DD-PBE0 on HSE06 geometries predicts that the complex formed by nitrogen on the oxygen site and silicon on the lanthanum site (N<sub>O</sub>–Si<sub>La</sub>) in hexagonal La<sub>2</sub>O<sub>3</sub> (charge +3, spin 1/2, on the O site with 4 La at a mean 2.39 Å, about C1 symmetry, nucleus: La with 7 O at 2.33 to 2.80 Å and 1 N at 3.01 Å, 3.01 Å from the atom with the most spin) (remark: the isotropic part lacks core polarization) has an isotropic HFCC for lanthanum-139 of -16.8 MHz and an anisotropic ¹³⁹La hyperfine coupling constant b (A∥ = a + 2b) of -2.63 MHz.